Simulation summary

crystal  space group  case  theory  γ$_{surf}$ [J m⁻²]
PbTiO$_{3}$ (011)  #11  top layer Pb, then O  r2SCAN  0.6
Ba$_{2}$Cu$_{2}$O$_{3}$ (111)  #12  top layer O, then Cu  r2SCAN  0.4
RuGa$_{2}$ (111)  #70  top layer Ga, then Ga and Ru  r2SCAN  1.7
Y$_{2}$MgCu$_{2}$ (100)  #127  top layer Y, then Cu  r2SCAN  1.3
molybdenite (MoS$_{2}$)  #194  (0001) surface, top layer S, then Mo  r²SCAN+rVV10  0.2
Cu$_{3}$Mo$_{2}$O$_{9}$ (010)  #2  top layer O, then O and Mo  r2SCAN  0.5
MgIn8  I4/mmm  (100) surface, ending in half a plane of MgIn2 over 3 In  r2SCAN  0.4
CsEuS2  R-3m  (10-11) surface, ending in half a plane of Cs over S  r²SCAN+rVV10  0.6
Ag$_{5}$(PO$_{4}$)Se (101)  #129  top layer 2 O, then O  r2SCAN  0.4
YSc (101)  #51  top layer Sc, then Y  r2SCAN  1.2
C15 ScIr$_{2}$ (100)  #227  top layer a half-occupied layer of Sc, then 2 Ir  r2SCAN  2.2
Bi$_{2}$RuO$_{6}$ (20$\bar{1}$)  #12  top layer O, then O, O and RuO  r2SCAN  0.5
Ti$_{3}$C$_{2}$O (001)  #12  top layer a half-occupied layer of CO$_{2}$, then 3 Ti  r2SCAN  2.6
Ni$_{3}$Pt$_{5}$ (100)  #123  top layer a half-occupied layer of Ni$_{2}$Pt$_{2}$, then NiPt$_{3}$  r2SCAN  2.2
Y$_{4}$As$_{2}$TeSe (001)  #10  top layer a half-occupied layer of TeSe, then 2 Y  r²SCAN+rVV10  1.2
L10 PdZn (001)  #123  top layer a half-occupied layer of Zn, then Pd  r2SCAN  1.7
PrCoSb$_{2}$ (100)  #129  top layer PrCoSb$_{2}$, then PrCoSb$_{2}$  r2SCAN  1.0
Hf$_{5}$NbC$_{6}$ (131)  #12  top layer Hf$_{5}$NbC$_{6}$, then Hf$_{5}$NbC$_{6}$  r2SCAN  1.8
C$_{17}$H$_{9}$Cl$_{2}$NO$_{3}$Pb (100)  #2  top layer H, then Cl  r²SCAN+rVV10  0.2
BaCu$_{2}$Ge$_{2}$O$_{7}$ (100)  #62  top layer O, then BaGe$_{2}$, 2 O and 4 O  r2SCAN  0.9
calciotantite (CaTa$_{4}$O$_{11}$)  -  (11$\bar{2}$0) surface, top layer 2 O, then a half-occupied layer of O, 2 Ta, 2 O, Ta and 2 O  r2SCAN  1.1
Y$_{2}$Pt (100)  #62  top layer Y, then Y and Pt  r2SCAN  1.3
MgHf$_{5}$N$_{6}$ (001)  #12  top layer a half-occupied layer of MgHf$_{2}$, then 3 N  r2SCAN  2.5
K2NiF4-type Ca$_{2}$SiO$_{4}$ (001)  -  top layer O, then Ca  r2SCAN  0.9